DFT results

## methyl-functionalized amorphous SiO$_{2}$ (model of SiOCH) with 2.8 Si-CH$_{3}$/nm² and 1.4 OH/nm², SiHCl3 adsorbed, slab cell with a surface area of 1.45 nm²
transition-state theory on rev-vdW-DF2//r2SCAN+rVV10 results
remark: not checked against measurements; one patch of a glass that a learned potential made; the slab may have a lower form
Arrhenius desorption activation energy of the intact molecule at 250 °C: 0.35 eV
log10[k$_{des}$,mol (s⁻¹)] at 150 °C: 11.7
log10[k$_{des}$,mol (s⁻¹)] at 250 °C: 12.6
log10[k$_{des}$,mol (s⁻¹)] at 350 °C: 13.1